First-principles data

formula & case & theory & remark & result \\
\hline
B_Si substitutional impurity at the WSi₂(110)∥Si(111) interface & 1.95 x 10^14 cm^-2 & r²SCAN & a lone dopant may differ; an idealized interface; this method failed its lab check & electron Schottky barrier height 0.65 eV; p-type SBH 0.13 eV \\
Ge(110)/VNi₃ interface & - & r2SCAN with HSE06 band edges & this method failed its lab check & electron injection barrier 0.52 eV; hole injection barrier 0.13 eV \\
α-Ga₂O₃(0001)/AgZn interface & - & r2SCAN with HSE06 band edges & this method failed its lab check & electron injection barrier 1.05 eV; hole injection barrier 3.57 eV \\
CdSnP₂(110) grown on AlF₃(10-14) & - & r2SCAN+rVV10 & - & work of separation (WoS) 0.66 J/m2; shortest distance across the interface 2.21 Å; potential step due to the interface dipole -2.13 eV \\